Calculated properties

1. defect chalcopyrite HgAl₂S₄: r2SCAN, for one domain at 0 K size of the longitudinal piezoelectric coefficient d along c 0.0 pC/N
2. orthorhombic KIO₃ (space group Pna2₁): r2SCAN, for one domain at 0 K size of the longitudinal piezoelectric coefficient d along c 21.4 pC/N
3. Na3CoH6 (space group R-3): a symmetry test for piezoelectricity size of the longitudinal piezoelectric coefficient d along c 0.0 pC/N, largest coupling of a longitudinal thickness vibration 0.0 %, largest longitudinal piezoelectric strain coefficient 0.0 pC/N, largest longitudinal piezoelectric stress coefficient 0.00 C/m², largest transverse coefficient e31,f of a clamped film 0.00 C/m², largest longitudinal piezoelectric voltage coefficient 0 mV m/N
4. orthorhombic La₃InS₆ (space group Pnn2): r2SCAN, for one domain at 0 K size of the longitudinal piezoelectric coefficient d along c 7.5 pC/N
5. orthorhombic K₂LiNbO₄ (space group Amm2): r2SCAN, for one domain at 0 K size of the longitudinal piezoelectric coefficient d along c 26.6 pC/N
6. K2SnF6 (space group P42/mnm): a symmetry test for piezoelectricity size of the longitudinal piezoelectric coefficient d along c 0.0 pC/N, largest coupling of a longitudinal thickness vibration 0.0 %, largest longitudinal piezoelectric strain coefficient 0.0 pC/N, largest longitudinal piezoelectric stress coefficient 0.00 C/m², largest transverse coefficient e31,f of a clamped film 0.00 C/m², largest longitudinal piezoelectric voltage coefficient 0 mV m/N
7. rhombohedral K₃AgCl₄ (space group R3m): r2SCAN, for one domain at 0 K size of the longitudinal piezoelectric coefficient d along c 4.3 pC/N
8. orthorhombic Ba₂LaVO₆ (space group Cmc2₁): PBEsol, for one domain at 0 K size of the longitudinal piezoelectric coefficient d along c 4.0 pC/N